When Fe₃Rh (P4/mmm) is calculated with r2SCAN, the L* (CIELAB colour) is 80, the color coordinate a* is -2, the b* (CIELAB color) is -1 and the CIELAB chroma C* is 3. When As₂MoO₇ (P2₁/c) is calculated with r2SCAN+U+rVV10, the valence band DOS mass is 5.6 mₑ, the effective DOS Nv (T = 300 K) is 3.3e+20 per cm³ and the valence-band separation Ev1 − Ev2 is 0.00 eV.